Calculated properties

Q: What does r²SCAN+rVV10 give for an O atom (bonded to Mo; accepting an H bond from N; one of 2 alike) of intact adsorbed MoO2Cl2 on GaN(10-10), with one NH2 on each top Ga and one H on each top N (coverage 1.01 per nm²)?
A: The d_O-Mo is 1.72 Å, the H···acceptor distance of the hydrogen bond accepted from N is 2.14 Å and the height z (z = 0 at the top heavy atom of the adsorbate-free surface) is 0.7 Å.